Calculations on NdLaBr4 (space group C2/m) with DFT (LDA) yield a largest spin moment on one atom of 3.627 μB.
Calculations on the (110) facet of orthorhombic tridymite (silicon dioxide) (space group C222_1, orthorhombic) (13.2-Å-thick slab) with SCAN yield an electron affinity of 4.8 eV. Experimentally, SiO2 (amorphous) has an electron affinity of 0.9 eV (298 K).
Calculations on monoclinic InGa2Al3N6(010) surface (space group Cm, monoclinic) (14.4-Å-thick slab) with DFT (PBEsol) yield an ionization potential of 6.1 eV.
With DFT (r2SCAN), we obtain for N substituting for O (3-fold site) in Rb2Al2As2O7 (space group Imm2) (14.3% N) (remark: doubtful) a largest spin moment on one atom of 0.566 μB.
Calculations on a Ge_Si^{×} center (next to 1 Ge, 4 Si and 5 W) in orthorhombic W2GeSi3 (space group Cmmm, orthorhombic) (vs. pure elements, 24 atoms/cell) with DFT (PBE) (remark: doubtful: it includes the strain energy of another functional's geometry) yield a defect formation energy of 0.8 eV.
With DFT (PBE), we obtain for Ge substituting for As in Ag3AsO4 (space group P-43n) (1 in 4) (remark: doubtful) a substitution energy of -0.2 eV.
With DFT (LDA), we obtain for trigonal InGaSe2 (space group P-3m1, trigonal) (remark: doubtful: the gap is so narrow that the bands may be inverted) a hole mass (harmonic mean over directions) of 0.075 m_e.
Calculations on tetragonal CuNi (space group P4/mmm, tetragonal) with DFT (PBEsol) yield a density of states within about 0.2 eV of the Fermi level of 0.945 states/eV per atom, a spin polarisation near the Fermi level of -61.90 % and a largest spin moment on one atom of 0.667 μB.
Calculations on orthorhombic Ni3Fe (space group Pmmn, orthorhombic) with DFT (PBE) yield a net moment of 1.2 μB per atom. As measured, Fe0.25Ni0.75 (Pm-3m) has a saturation moment per atom of 1.22 μB (single crystal, 300 K, atomically ordered, volume magnetization).
With DFT (LDA), we obtain for tetragonal Pb2SSe(110) surface (space group P4/mmm, tetragonal) (12.0-Å-thick slab) an electron affinity of 3.7 eV.
Calculations on rock salt yttrium bismuthide(110) surface (space group Fm-3m, cubic) (8.8-Å-thick slab) with vdW-DF-cx yield a density of states within about 0.2 eV of the Fermi level of 0.296 states/eV per atom.
With AM05, we obtain for a neutral N vacancy in CuAu-ordered GaAlN2 (space group P-4m2) (32-atom cell) a net spin moment of the cell of 0.926 μB and a largest spin moment on one atom of 0.080 μB.
With DFT (LDA), we obtain for a sheet of β-PbO (space group Pbcm) (1 layer) an electron affinity of 2.5 eV.
With DFT (LDA), we obtain for tetragonal SnO2 (stannic oxide) (space group P4_2/nmc, tetragonal) (remark: doubtful: it includes the strain energy of another functional's geometry) an energy of formation of -1.8 eV per atom. In experiments on SnO2 (rutile, P42/mnm), the formation enthalpy is -138.8 kcal/mol, or -2.006 eV/atom.
Calculations on C49 titanium disilicide(001) surface (space group Cmcm, orthorhombic) (7.1-Å-thick slab) with PW91 yield a work function of 4.5 eV. Measurements on TiSi2 (Fddd) find a work function of 4 eV.
Calculations on the (110) facet of roquesite (copper indium sulfide) (3.9-Å-thick slab) with DFT (PBE) yield a calculated band gap of 1.4 eV. Experiment gives bulk CuInS2 (chalcopyrite, I-42d) a band gap of 1.5 eV.